Calculated properties

Crystal  Space group  System  Theory  Result
tetragonal SrLa2Ti2O7  I4/mmm, tetragonal  -  DFT (r2SCAN)  volume 13.2 A^3/atom
cubic Cs2YInF6  Fm-3m, cubic  -  DFT (r2SCAN)  E_form -3.30 eV/atom
ZnMnSe2  Pmc21  -  r2SCAN+rVV10  magnetic moment 0.00 μ_B/atom
tetragonal Li4MgCrN4  I-42m, tetragonal  spin-unpolarized  DFT (r2SCAN)  volume 9.7 A^3/atom
rhombohedral sodium yttrium bromide (Na3YBr6)  R-3, rhombohedral  -  r2SCAN+rVV10  magnetic moment 0.00 μ_B/atom
hexagonal NaFe2Ni3  P6/mmm, hexagonal  -  DFT (r2SCAN)  density 6.24 g/cm^3; signed distance to the hull of all other phases (positive above) 293 meV atom⁻¹; cohesive energy 3.85 eV/atom; DOS at EF 0.74 per eV per atom
orthorhombic Li2Mg3Mn2N4  Pmm2, orthorhombic  -  hybrid DFT (HSE06)  calculated smallest direct band-gap energy Eg,dir 1.26 eV
hexagonal NaSr2Ni3  P63/mmc, hexagonal  -  DFT (r2SCAN)  calculated VBM–CBM gap 0.00 eV